Simulation summary

PBEsol run on tungsten (W), vacancy-Cu pair (V_{W}–Cu_{W}), in the energetically most favorable arrangement on its migration route (remark: this method missed its lab check) finished: lowest principal value of the elastic dipole (positive if it expands the crystal) = -18.2 eV, middle principal value of the elastic dipole (positive if it expands the crystal) = -16.7 eV, highest principal value of the elastic dipole (positive if it expands the crystal) = -16.7 eV
HSE06 run on monoclinic HfO2 (space group P21/c), Fe on Hf's site, in its lowest form at each charge (remark: the supercell may bias an open shell's anisotropy; not checked against measurements) finished: lowest principal value of the elastic dipole (positive if it expands the crystal) (charge -1, Fermi level at the valence band top) = -6.5 eV, middle principal value of the elastic dipole (positive if it expands the crystal) (charge -1, Fermi level at the valence band top) = -2.9 eV, highest principal value of the elastic dipole (positive if it expands the crystal) (charge -1, Fermi level at the valence band top) = 0.2 eV
DD-r2SCAN run on wurtzite ZnO (space group P63mc), Co on Zn's site, in its lowest form at each charge (remark: not checked against measurements) finished: lowest principal value of the elastic dipole (positive if it expands the crystal) (charge +1, Fermi level at the valence band top) = 0.2 eV, middle principal value of the elastic dipole (positive if it expands the crystal) (charge +1, Fermi level at the valence band top) = 1.0 eV, highest principal value of the elastic dipole (positive if it expands the crystal) (charge +1, Fermi level at the valence band top) = 2.0 eV
r2SCAN run on zinc-blende SiGe, C interstitial defect, ordered alloy, ground-state structure in each charge state (remark: not checked against measurements) finished: lowest principal value of the elastic dipole (positive if it expands the crystal) (charge -1, Fermi level at the valence band top) = -5.7 eV, middle principal value of the elastic dipole (positive if it expands the crystal) (charge -1, Fermi level at the valence band top) = 3.9 eV, highest principal value of the elastic dipole (positive if it expands the crystal) (charge -1, Fermi level at the valence band top) = 15.6 eV
r2SCAN run on wurtzite beryllium oxide, H-H pair (H_{i}–H_{i}), ground-state structure at each charge state q (remark: the pair may not be bound; not checked against measurements) finished: lowest principal value of the elastic dipole (positive if it expands the crystal) (charge -2, Fermi level at the valence band top) = 13.3 eV, middle principal value of the elastic dipole (positive if it expands the crystal) (charge -2, Fermi level at the valence band top) = 22.1 eV, highest principal value of the elastic dipole (positive if it expands the crystal) (charge -2, Fermi level at the valence band top) = 22.1 eV
DD-r2SCAN run on gallium phosphide (GaP), H-Si pair (H_{i}–Si_{Ga}), ground-state structure at each charge state q (remark: the pair may not be bound; not checked against measurements) finished: lowest principal value of the elastic dipole (positive if it expands the crystal) (charge +2, Fermi level at the valence band top) = 3.6 eV, middle principal value of the elastic dipole (positive if it expands the crystal) (charge +2, Fermi level at the valence band top) = 3.9 eV, highest principal value of the elastic dipole (positive if it expands the crystal) (charge +2, Fermi level at the valence band top) = 9.0 eV
HSEsol run on alpha-quartz silica (space group P3221, no. 154), Al atom occupying a Si lattice site, ground-state structure at each charge state q (remark: the supercell may bias an open shell's anisotropy; not checked against measurements) finished: lowest principal value of the elastic dipole (positive if it expands the crystal) (charge 0) = -0.6 eV, middle principal value of the elastic dipole (positive if it expands the crystal) (charge 0) = 1.7 eV, highest principal value of the elastic dipole (positive if it expands the crystal) (charge 0) = 3.5 eV
r2SCAN run on silicon (Si), Sn-Al pair (Sn_{Si}–Al_{Si}), ground-state structure at each charge state q (remark: the pair may not be bound) finished: lowest principal value of the elastic dipole (positive if it expands the crystal) (charge -1, Fermi level at the valence band top) = 9.6 eV, middle principal value of the elastic dipole (positive if it expands the crystal) (charge -1, Fermi level at the valence band top) = 10.2 eV, highest principal value of the elastic dipole (positive if it expands the crystal) (charge -1, Fermi level at the valence band top) = 10.2 eV
r2SCAN run on gallium nitride (GaN), H interstitial defect, in the energetically most favorable arrangement on its migration route (remark: a rival form or path lies close; not checked against measurements) finished: lowest principal value of the elastic dipole (positive if it expands the crystal) (charge +1, Fermi level at the valence band top) = 8.3 eV, middle principal value of the elastic dipole (positive if it expands the crystal) (charge +1, Fermi level at the valence band top) = 8.3 eV, highest principal value of the elastic dipole (positive if it expands the crystal) (charge +1, Fermi level at the valence band top) = 9.6 eV
DD-r2SCAN run on germanium (Ge), H-B pair (H_{i}–B_{Ge}), ground-state structure at each charge state q finished: lowest principal value of the elastic dipole (positive if it expands the crystal) (charge 0) = -6.3 eV, middle principal value of the elastic dipole (positive if it expands the crystal) (charge 0) = -6.3 eV, highest principal value of the elastic dipole (positive if it expands the crystal) (charge 0) = -0.9 eV
PBEsol run on 4H-silicon carbide, B interstitial defect, in the energetically most favorable arrangement on its migration route (remark: a rival form or path lies close; not checked against measurements) finished: lowest principal value of the elastic dipole (positive if it expands the crystal) (charge +3, Fermi level at the valence band top) = -6.7 eV, middle principal value of the elastic dipole (positive if it expands the crystal) (charge +3, Fermi level at the valence band top) = 7.7 eV, highest principal value of the elastic dipole (positive if it expands the crystal) (charge +3, Fermi level at the valence band top) = 7.7 eV
HSE06 run on beta-Ga2O3 (space group C2/m), Mn on Ga's site, in its lowest form at each charge (remark: the supercell may bias an open shell's anisotropy; not checked against measurements) finished: lowest principal value of the elastic dipole (positive if it expands the crystal) (charge -1, Fermi level at the valence band top) = 7.3 eV, middle principal value of the elastic dipole (positive if it expands the crystal) (charge -1, Fermi level at the valence band top) = 8.0 eV, highest principal value of the elastic dipole (positive if it expands the crystal) (charge -1, Fermi level at the valence band top) = 9.2 eV
r2SCAN run on gold (Au), vacancy-Ti pair (V_{Au}–Ti_{Au}), in the energetically most favorable arrangement on its migration route (remark: the same calculation in PBEsol missed its lab check) finished: lowest principal value of the elastic dipole (positive if it expands the crystal) = -8.9 eV, middle principal value of the elastic dipole (positive if it expands the crystal) = -8.5 eV, highest principal value of the elastic dipole (positive if it expands the crystal) = -8.5 eV
DD-r2SCAN run on beta-silicon nitride, vacancy-Al pair (V_{N}–Al_{Si}), ground-state structure at each charge state q (remark: not checked against measurements) finished: lowest principal value of the elastic dipole (positive if it expands the crystal) (charge 0) = -4.2 eV, middle principal value of the elastic dipole (positive if it expands the crystal) (charge 0) = 0.0 eV, highest principal value of the elastic dipole (positive if it expands the crystal) (charge 0) = 3.8 eV
r2SCAN run on IGZO (InGaZnO4) (space group P2/m, no. 10), F-Al pair (F_{i}–Al_{Ga}), ordered-cation model, ground-state structure for each q (remark: not checked against measurements) finished: lowest principal value of the elastic dipole (positive if it expands the crystal) (charge -1, Fermi level at the valence band top) = -2.5 eV, middle principal value of the elastic dipole (positive if it expands the crystal) (charge -1, Fermi level at the valence band top) = 6.0 eV, highest principal value of the elastic dipole (positive if it expands the crystal) (charge -1, Fermi level at the valence band top) = 11.1 eV
PBEsol run on ruthenium (Ru), vacancy-Ga pair (V_{Ru}–Ga_{Ru}), in the energetically most favorable arrangement on its migration route (remark: a rival form or path lies close; this method missed its lab check) finished: lowest principal value of the elastic dipole (positive if it expands the crystal) = -8.1 eV, middle principal value of the elastic dipole (positive if it expands the crystal) = -8.0 eV, highest principal value of the elastic dipole (positive if it expands the crystal) = -3.9 eV
HSE06 run on cubic diamond (carbon), vacancy-Al pair (V_{C}–Al_{C}), ground-state structure at each charge state q finished: lowest principal value of the elastic dipole (positive if it expands the crystal) (charge 0) = -5.6 eV, middle principal value of the elastic dipole (positive if it expands the crystal) (charge 0) = 20.2 eV, highest principal value of the elastic dipole (positive if it expands the crystal) (charge 0) = 28.0 eV
DD-r2SCAN run on wurtzite AlN (space group P63mc), P on N's site, in its lowest form at each charge (remark: not checked against measurements) finished: lowest principal value of the elastic dipole (positive if it expands the crystal) (charge 0) = 20.3 eV, middle principal value of the elastic dipole (positive if it expands the crystal) (charge 0) = 21.3 eV, highest principal value of the elastic dipole (positive if it expands the crystal) (charge 0) = 21.3 eV
DD-r2SCAN run on rutile GeO2 (space group P42/mnm), vacancy of Ge next to a vacancy of O, in its lowest form at each charge (remark: the supercell may bias an open shell's anisotropy; not checked against measurements) finished: lowest principal value of the elastic dipole (positive if it expands the crystal) (charge -1, Fermi level at the valence band top) = -1.6 eV, middle principal value of the elastic dipole (positive if it expands the crystal) (charge -1, Fermi level at the valence band top) = 4.0 eV, highest principal value of the elastic dipole (positive if it expands the crystal) (charge -1, Fermi level at the valence band top) = 19.5 eV
PBEsol run on m-zirconia, Li interstitial defect, in the energetically most favorable arrangement on its migration route (remark: a rival form or path lies close; not checked against measurements) finished: lowest principal value of the elastic dipole (positive if it expands the crystal) (charge +1, Fermi level at the valence band top) = -2.8 eV, middle principal value of the elastic dipole (positive if it expands the crystal) (charge +1, Fermi level at the valence band top) = 2.1 eV, highest principal value of the elastic dipole (positive if it expands the crystal) (charge +1, Fermi level at the valence band top) = 7.1 eV
r2SCAN run on α-alumina, vacancy-vacancy pair (V_{O}–V_{O}), ground-state structure at each charge state q (remark: not checked against measurements) finished: lowest principal value of the elastic dipole (positive if it expands the crystal) (charge +2, Fermi level at the valence band top) = -4.4 eV, middle principal value of the elastic dipole (positive if it expands the crystal) (charge +2, Fermi level at the valence band top) = 1.6 eV, highest principal value of the elastic dipole (positive if it expands the crystal) (charge +2, Fermi level at the valence band top) = 16.6 eV
HSE06 run on ZrSiO4 (space group I41/amd), vacancy of Zr, in its lowest form at each charge (remark: not checked against measurements) finished: lowest principal value of the elastic dipole (positive if it expands the crystal) (charge -2, Fermi level at the valence band top) = 4.0 eV, middle principal value of the elastic dipole (positive if it expands the crystal) (charge -2, Fermi level at the valence band top) = 16.0 eV, highest principal value of the elastic dipole (positive if it expands the crystal) (charge -2, Fermi level at the valence band top) = 17.1 eV
r2SCAN run on anatase (titanium dioxide), F interstitial defect, in the energetically most favorable arrangement on its migration route (remark: a rival form or path lies close; not checked against measurements) finished: lowest principal value of the elastic dipole (positive if it expands the crystal) (charge +1, Fermi level at the valence band top) = 4.8 eV, middle principal value of the elastic dipole (positive if it expands the crystal) (charge +1, Fermi level at the valence band top) = 6.2 eV, highest principal value of the elastic dipole (positive if it expands the crystal) (charge +1, Fermi level at the valence band top) = 6.6 eV
PBEsol run on HZO (HfZrO4) (space group Pc, no. 7), B interstitial defect, atomically ordered alloy, minimum-energy site along the migration pathway (remark: a rival form or path lies close; not checked against measurements) finished: lowest principal value of the elastic dipole (positive if it expands the crystal) (charge +3, Fermi level at the valence band top) = 0.4 eV, middle principal value of the elastic dipole (positive if it expands the crystal) (charge +3, Fermi level at the valence band top) = 11.7 eV, highest principal value of the elastic dipole (positive if it expands the crystal) (charge +3, Fermi level at the valence band top) = 19.0 eV